Computed values

tetragonal GaMnZn₂ (space group I4/mmm) by r2SCAN meta-GGA => net magnetic moment 0.00 μB/atom
orthorhombic Nb₂SbV (space group Ama2) by r2SCAN meta-GGA => net magnetic moment 0.00 μB/atom
cubic CaF₆NiTl₂ (space group Fm3̄m) by r²SCAN+U => net magnetic moment 0.00 μB/atom
Ni3Pt4Al (space group I4/mmm) by r2SCAN meta-GGA => net magnetic moment 0.41 μB/atom
Nb3V2Mo (space group Cmmm) by r2SCAN meta-GGA => net magnetic moment 0.00 μB/atom
orthorhombic Cl₈Li₅V (space group Cmmm) by r²SCAN+U => net magnetic moment 0.00 μB/atom
tetragonal Co₄Fe₃Ga (space group P4/mmm) by r2SCAN meta-GGA => net magnetic moment 1.87 μB/atom
Fe9ZnSi2 (space group I4/mmm) by r2SCAN meta-GGA => net magnetic moment 1.79 μB/atom
LiUN2 (space group I41/amd) by r2SCAN meta-GGA => net magnetic moment 0.00 μB/atom
monoclinic NiSO₄·H₂O (space group C2/c) by r²SCAN+U => net magnetic moment 0.00 μB/atom
orthorhombic CeEuF₆ (space group Amm2) by r2SCAN meta-GGA => net magnetic moment 0.88 μB/atom
rhombohedral Co₃NiTe₈ (space group R3̄m) by r²SCAN+rVV10 => net magnetic moment 0.00 μB/atom
cubic CoRuScTi (space group F4̄3m) by r2SCAN meta-GGA => net magnetic moment 0.00 μB/atom
trigonal Mn₈Mo₃Nb (space group P3m1) by r2SCAN meta-GGA => net magnetic moment 0.00 μB/atom
tetragonal As₂BaIrNi (space group I4̄m2) by r2SCAN meta-GGA => net magnetic moment 0.00 μB/atom
orthorhombic LaNi₁₀Y (space group Pmmm) by r2SCAN meta-GGA => net magnetic moment 0.30 μB/atom
rhombohedral NbPu₃Rb₃S₈ (space group R3̄m) by r²SCAN+rVV10 => net magnetic moment 1.07 μB/atom
orthorhombic F₈Na₂NpPb (space group Pmmm) by r2SCAN meta-GGA => net magnetic moment 0.25 μB/atom
monoclinic Ag₂F₇Tc (space group C2/c) by r2SCAN meta-GGA => net magnetic moment 0.00 μB/atom
cubic AlFe₄Hf (space group F4̄3m) by r2SCAN meta-GGA => net magnetic moment 1.24 μB/atom
monoclinic Br₈Ge₂NaPu (space group P2/m) by r²SCAN+rVV10 => net magnetic moment 0.42 μB/atom
monoclinic Br₃TeU (space group P2/c) by r²SCAN+rVV10 => net magnetic moment 0.40 μB/atom
monoclinic CaCuO₂ (space group C2/m) by r²SCAN+U => net magnetic moment 0.00 μB/atom
ScMn6Ge6 (space group P6/mmm) by r2SCAN meta-GGA => net magnetic moment 0.00 μB/atom